Calculated properties

alpha-Al2O3 (space group R-3c), Mo on Al's site, charge -1, spin 1, about C3 symmetry, nucleus: Al with 6 O at 1.88 to 2.00 Å, 2.53 Å from the atom with the most spin; HSE06; ²⁷Al C_Q: -0.56 MHz; net unpaired spin inside the atomic Voronoi polyhedron: -0.006 electrons; integrated s spin density inside the atomic PAW sphere: -0.002 electrons; p contribution to the site's PAW-sphere spin magnetisation: -0.002 electrons; d contribution to the site's PAW-sphere spin magnetisation: -0.001 electrons
pristine Cu(111) slab, band of the rock of CH3 bonded to Si (the highest in wavenumber of 3 such; 3 modes per cell) at the reacting site after the step SiMe3(NMe2) → SiMe3* + NMe2*, A_cell = 0.9 nm²; r2SCAN+rVV10 (remark: such values missed their lab check in r2SCAN+rVV10; the product may have lower forms); intensity-weighted harmonic frequency ΣI_iω_i/ΣI_i: 831 cm^-1; harmonic wavenumber ν̃ of the deuterated analogue (D instead of H): 672 cm^-1
OH adsorbed on O-precovered (13.7 nm⁻²) Si-terminated NbSi2(10-12), lateral cell area: 1.53 nm²; rev-vdW-DF2 (remark: this method missed its lab check on clean surfaces; the surface itself rearranges; the layer has a lower arrangement that the search missed; may include a further rebuilding of the surface); ΔE_form (ref. H2O(g) and H2(g)): -2.57 eV
reactant complex of the gas-phase protolysis ScCp3 + N2H4 → Sc(NH2NH)Cp2 + CpH, multiplicity = 1; ωB97X-D3(BJ); ΔS(298 K, 1 bar) relative to separated reactants: -156.3 J/(mol K); total Hirshfeld charge of the reactant 1 fragment: -0.16 e